* reaction Ru(cod)(CO)3* + O* → Ru(cyclo[CCH2CH2CHCHCH2CH2CH])(CO)3* + OH* on Ru(0001), cod: 1,5-cyclooctadiene: harmonic transition-state theory on optB88-vdW//rev-vdW-DF2 (remark: the same calculation in rev-vdW-DF2 missed its lab check on barriers; a ligand is bound by another atom than usual; only an estimate, as no saddle converged) log10(kf/s⁻¹) at 200 °C, per site at unit coverages -5.9, log10(kf/s⁻¹) at 300 °C, per site at unit coverages -2.3, log10(kf/s⁻¹) at 400 °C, per site at unit coverages 0.2, log₁₀(k_−1/s⁻¹), reverse step, per site with θ = 1 for each reacting adsorbate, T = 300 °C -0.6
* MoOBr2* → MoBr2* + O* on Mo(111): harmonic transition-state theory on RPBE//rev-vdW-DF2 log10(kf/s⁻¹) at 200 °C 7.4, log10(kf/s⁻¹) at 300 °C 8.4, log10(kf/s⁻¹) at 400 °C 9.1, log₁₀(k_−1/s⁻¹), reverse step, per site with θ = 1 for each reacting adsorbate, T = 300 °C 8.4
* dissociation of adsorbed O2 into 2 O adatoms on Rh(111) at a Cp coverage of 1.3 nm⁻², surface cell area 1.57 nm²: harmonic transition-state theory on RPBE//rev-vdW-DF2 log10(kf/s⁻¹) at 200 °C 11.7, log10(kf/s⁻¹) at 300 °C 11.9, log10(kf/s⁻¹) at 400 °C 12.1, log₁₀(k_−1/s⁻¹), reverse step, per site with θ = 1 for each reacting adsorbate, T = 300 °C -8.8